DFT results

## MoSTe in P63mc, P substituting for S, 1 in 8
r²SCAN+D3(BJ) results
remark: doubtful
substitutional energy: 1.57 eV

## InGa3Al2P6 in C2
HSE06 results
calculated minimum vertical band gap: 2.292 eV

## AgCu2AsSe4 in Fmm2
PBEsol results
volume: 22.3 Å^3/atom

## barium metatantalate (BaTa2O6) in P-31m, (11-20) surface, 10.7 Å thick film
AM05 results
remark: doubtful: it includes the strain energy of another functional's geometry
γ_surf: 0.84 J/m²

## wolframite indium tantalate in P2/c
LDA results
calculated maximum gap around the Fermi energy: 3.551 eV
calculated energy of the lowest unoccupied state relative to the highest occupied state: 3.551 eV

## Hf5S6Te4 in P3m1, substitutional phosphorus on the sulfur site (PS) (site 2 of 6), 1 of 18 replaced
r²SCAN+D3(BJ) results
unit-cell edge length a: 3.750 Å
cell length c: 31.18 Å
⟨d⟩ from the doped site to its 3 NNs: 2.551 Å
per-atom volume change ΔV/V_0: -0.519 %

## RbNdO2(11-20) surface in R-3m, 3.6 Å thick film
MACE-MPA-0 (machine-learned potential) results
γ_surf: 0.63 J/m²

## VTaO4 in P2/c, neutral vanadium-on-tantalum antisite defect, vs. pure elements, 24 atoms/cell
HSE06 results
remark: doubtful: it includes the strain energy of another functional's geometry
E_f: 2.63 eV

## Zr2Se in P63/mmc, (11-20) surface, 5.2 Å film
r²SCAN+SOC results
density of states within about 0.2 eV of the Fermi energy: 1.120 states/eV per atom

## Cd2Zn4STe5 in P1, neutral S-on-Te antisite (site 4 of 5), 24-atom cell
DD-PBE0 results
calculated maximum gap around the Fermi energy: 1.508 eV
calculated energy of the lowest unoccupied state relative to the highest occupied state: 1.508 eV

## Nb3Au2 in I4/mmm, substitutional vanadium on the niobium site (next to 2 Au and 12 Nb), 1 of 15 replaced
r2SCAN results
unit-cell edge length a: 3.383 Å
cell length c: 15.31 Å
⟨d⟩ from the doped site to its 14 NNs: 3.001 Å
per-atom volume change ΔV/V_0: -1.007 %

## cobalt carbodiimide (CoCN2) in P6_3/mmc, neutral carbon-site vacancy (VC), 32 atoms per supercell
PBEsol results
density of states within about 0.4 eV of the Fermi energy: 0.379 states/eV per atom

## Sc4TiO4Se4(100) surface in C2/m, 13.1 Å thick film
vdW-DF-C09 results
remark: doubtful: it includes the strain energy of another functional's geometry
γ_surf: 1.08 J/m²

## CaPd2Sb in Pnma, substitutional lanthanum on the calcium site (LaCa), 1 of 8 replaced
MACE-MPA-0 (machine-learned potential) results
substitutional energy: -0.52 eV

## V4SiSb2 in C2/c
HSE06 results
density of states within about 0.4 eV of the Fermi energy: 0.565 states/eV per atom

## MgY4Ag5 in P4/mmm, neutral silver self-interstitial (Ag(i)), vs. pure elements, 40 atoms/cell
PET-MAD-S 1.6 (machine-learned potential) results
E_f: 1.65 eV

## In2Se in P63/mmc, Cd substituting for In, 1 in 16
r²SCAN+SOC results
substitutional energy: -0.13 eV

## CuSnSb2(110) surface in I-42d, 10.9 Å thick film
r2SCAN results
nearest-neighbor distance averaged over all atoms: 2.587 Å
film thickness (nucleus to nucleus): 9.496 Å
shortest interatomic contact: 2.495 Å

## ZrAuIn(11-20) surface in P6_3mc, 4.6 Å thick film
HSE06 results
density of states within about 0.2 eV of the Fermi energy: 0.684 states/eV per atom

## MnIr2Al3 in P4/mmm, substitutional germanium on the aluminum site (GeAl) (8-fold site), 1 of 12 replaced
LDA results
density of states within about 0.4 eV of the Fermi energy: 0.363 states/eV per atom
near-E_F spin polarization: -18.57 %
total magnetization of the cell: 9.033 μ_B
largest local spin magnetic moment μ_spin: 2.220 μ_B

## Zr5Ni2Pt in P-4m2
SevenNet-0 (machine-learned potential) results
B_0: 117 GPa

## Ti2ZnGa in P4/mmm, Pb substituting for Ga, 1 in 8
r2SCAN results
unit-cell edge length a: 4.002 Å
cell length c: 3.899 Å
⟨d⟩ from the doped site to its 12 NNs: 2.878 Å
per-atom volume change ΔV/V_0: 1.971 %

## TiAuAl, (11-20) slab, around 11 Å in thickness
PBEsol results
unit-cell edge length a: 2.965 Å
b: 7.540 Å
nearest-neighbor distance averaged over all atoms: 2.622 Å
thickness t measured between outermost atomic centres: 9.045 Å

## Sr2Mg6Zn3 in P31m, neutral strontium-site vacancy (VSr), 33 atoms per supercell
PBEsol results
density of states within about 0.4 eV of the Fermi energy: 0.606 states/eV per atom